* C18H10Cl2O2S2 in P-1, triclinic, -1.2% uniaxial strain along [100]: HSE06+D3(BJ) (remark: doubtful) hole effective mass mh* harmonically averaged over directions 7.494 mₑ
* BiInO3 in Pna21, orthorhombic, -0.8% uniaxial strain along [010]: DFT-r2SCAN hole effective mass mh* harmonically averaged over directions 2.378 mₑ, energy relative to the unstrained structure 0.430 meV atom⁻¹, uniaxial normal stress (compression negative) -1.077 GPa